| compound | symmetry | functional | net magnetic moment [μB/atom] |
|---|---|---|---|
| cesium osmium oxide (CsOs<sub>2</sub>O<sub>6</sub>) | Fd-3m | PBE | 0.0 |
| monoclinic tungsten(IV) oxide | - | revPBE | 0.0 |